DFT results

crystal	symmetry	method	remark	ΔE relative to Pmmn [meV/atom]
Ag3Sb	P-6m2, no. 187	r2SCAN meta-GGA	doubtful: it includes the strain energy of another functional's geometry	126.5
Ta2O5	I4/mmm	MACE-MPA-0 (machine-learned potential)	doubtful	124.1
ordered Hf0.5Zr0.5O2	Cmmm, no. 65	DFT (PBEsol)	-	30.29
CuTe	Fm-3m	MS2	doubtful: it includes the strain energy of another functional's geometry	77.62